First-principles data

r²SCAN predicts that the Co2AlGe2(0001) surface (space group #164) (t_film = 4.7 Å) has an average nearest-neighbor distance ⟨dNN⟩ of 2.383 Å, a geometric slab thickness excluding atomic radii of 3.167 Å and a minimum interatomic distance of 2.367 Å. r²SCAN predicts that the Ni2Zn2Ge(10-10) surface (space group #164) (t_film = 3.4 Å) has an average nearest-neighbor distance ⟨dNN⟩ of 2.343 Å, a geometric slab thickness excluding atomic radii of 2.344 Å and a minimum interatomic distance of 2.309 Å. r²SCAN gives the (101) surface of RhSn2 (space group I4/mcm) (10.6 Å film) an average nearest-neighbor distance ⟨dNN⟩ of 2.708 Å, a geometric slab thickness excluding atomic radii of 9.191 Å and a minimum interatomic distance of 2.634 Å. r2SCAN+rVV10 gives an isolated sheet of Pb2CdO2I2 (space group #12) (2 monolayers) an average nearest-neighbor distance ⟨dNN⟩ of 2.460 Å, a thickness between the outermost atoms of 11.60 Å and an average interlayer spacing of 7.077 Å. r²SCAN predicts that the (001) surface of Ti2Mo (space group I4/mmm) (18.9 Å film) has an average nearest-neighbor distance ⟨dNN⟩ of 2.682 Å, a geometric slab thickness excluding atomic radii of 17.06 Å and a minimum interatomic distance of 2.651 Å. r²SCAN predicts that the BaRh2Sb(11-20) surface (space group #166) (t_film = 9.0 Å) has an average nearest-neighbor distance ⟨dNN⟩ of 2.754 Å, a geometric slab thickness excluding atomic radii of 6.964 Å and a minimum interatomic distance of 2.582 Å. r2SCAN+D3(BJ) gives an isolated sheet of Pd5SnTe2 (space group #139) (2 monolayers) an average nearest-neighbor distance ⟨dNN⟩ of 2.683 Å, a thickness between the outermost atoms of 17.13 Å and an average interlayer spacing of 9.748 Å. GGA-PBEsol gives the (101) surface of IrIn2 (space group I4/mcm) (12.8 Å film) an average nearest-neighbor distance ⟨dNN⟩ of 2.699 Å, a geometric slab thickness excluding atomic radii of 11.54 Å and a minimum interatomic distance of 2.654 Å.